Computed values

Compound & Space group & System & Theory & Remark & Result & experiment \\
\hline
monoclinic HfZr5N6 & #8 & (001)-plane biaxial strain: -2.4% & PBE & - & near-Fermi-level density of states (DOS, window half-width ≈ 0.4 eV) 0.244 states/eV per atom & - \\
rhombohedral Ti4MoC2N3 & #160 & - & r2SCAN & - & V/N 9.9 Å³ per atom & - \\
hexagonal MgZn2O3 & #186 & - & PBEsol & - & E_f -1.90 eV atom⁻¹ & - \\
orthorhombic TaNb2CN2 & #44 & (001)-plane biaxial strain: +3% & PBE & - & near-Fermi-level density of states (DOS, window half-width ≈ 0.2 eV) 0.343 states/eV per atom & - \\
Ag & - & - & PBE & - & Poisson's ratio (Hill) 0.362; polycrystalline longitudinal sound velocity 3.586 km/s; polycrystalline transverse sound velocity 1.668 km/s; Debye temperature (elastic) 214.1 K & Poisson's ratio 0.37 (fcc), longitudinal speed of sound 3.6 km/s (isotropic), transverse speed of sound 1.59 km/s (293 K, isotropic solid), Debye temperature 215 K (fcc) \\
orthorhombic TaNbO5 & #26 & -1.5% uniaxial deformation along [100] & PBE & - & calculated VBM–CBM gap 1.79 eV & - \\
monoclinic ScGa3O6 & #8 & - & optB86b-vdW & doubtful & orientationally averaged effective hole mass (harmonic average) 4.719 m0 & - \\
tetragonal Rh2Ni3Al10 & #123 & (001)-plane biaxial strain: +1.5% & PBE & - & V/N 16.4 Å³ per atom & - \\
tetragonal RuNiCu3 & #107 & - & PET-OMat-S (machine-learned potential) & - & V/N 12.1 Å³ per atom & - \\
trigonal Mg6S2Se3Te & #156 & - & PBEsol & - & wavenumber of the lowest-lying optical phonon at the Brillouin zone centre (negative if imaginary) 25.94 1/cm; mean clamped-ion dielectric constant 4.765; directionally averaged long-wavelength refractive index 2.183 & - \\
trigonal MnRuCo2Pb2 & #164 & - & PET-OMat-S (machine-learned potential) & - & E_f 0.38 eV atom⁻¹ & - \\
Cd3SeTe2 & I-4m2 & at 3 GPa & MACE-MPA-0+D3(BJ) (machine-learned potential) & - & V/N 30.9 Å³ per atom & - \\
tetragonal Al3PAs2 & #119 & - & PET-OMat-S (machine-learned potential) & - & E_f -0.52 eV atom⁻¹ & - \\
WZ AlAs & - & at the lattice parameters of GaAs & GFN1-xTB (tight binding) & - & shear modulus (VRH average) 25.51 GPa; aggregate Young's modulus Y (VRH) 60.83 GPa; elastic stiffness coefficient c11 69.56 GPa; elastic stiffness coefficient c12 18.12 GPa; elastic stiffness coefficient c13 8.81 GPa; elastic stiffness coefficient c33 86.38 GPa & unstrained AlAs (F-43m): shear modulus 44 GPa, Young's modulus 116 GPa \\
rhombohedral CuScF4 & #166 & - & PBE & - & E_f -2.78 eV atom⁻¹ & - \\
tetragonal BaTiO3 & - & - & GW (G0W0 from PBE) & - & calculated VBM–CBM gap 3.33 eV & band gap 3.3 eV (n-type) \\